## TaMo3S4Te4 (Pm, No. 6)
vdW-DF2 results
density of states within about 0.4 eV of the Fermi level: 0.314 states/eV per atom

## MoCu5 (R-3c), neutral Cu vacancy (next to 10 Cu and 2 Mo), 36-atom cell, Cu-rich
HSE06 results
remark: doubtful: it includes the strain energy of another functional's geometry
defect formation energy: 1.00 eV

## Fe-Co compound FeCo2 (P21/m, No. 11)
HSE06 results
net moment: 2.11 μB per atom

## strontium vanadium oxide SrV4O10 (P-1, No. 2), Pd-on-vanadium substitution (Pd_{V}) (site 2 of 4), 1-in-8 replacement
PBEsol results
remark: doubtful: the moment doesn't fit the electron count, so bands are partly filled on this k-mesh
net spin moment of the cell: 1.668 μB
largest spin moment on one atom: 0.406 μB